r²SCAN predicts that the V_O–Ca_Hf center in monoclinic HfO2 (defect charge -2, O site with CN = 3, host d(O–Hf) = 2.04–2.14 Å) (remark: the vacancy's electrons may be shared out unevenly) has a Q_O (Bader, single atom at r = 4.0 Å from the defect centre) of -1.36 e.